| Crystal | Symmetry | Case | Method | Result |
|---|---|---|---|---|
| Cd4OF6 | P42/nmc | Cl substituting for F (site 1 of 2), 1 in 24 | HSE | computed largest energy gap near the Fermi level 3.674 eV; computed gap between the highest occupied and lowest unoccupied levels 3.674 eV |
| SrSnF6 | P312 | Sb substituting for Sn, 1 in 6 | r2SCANh | computed largest energy gap near the Fermi level 4.731 eV; computed gap between the highest occupied and lowest unoccupied levels 1.546 eV; M_tot per cell 1 μ_B; maximum local spin moment 0.244 μ_B |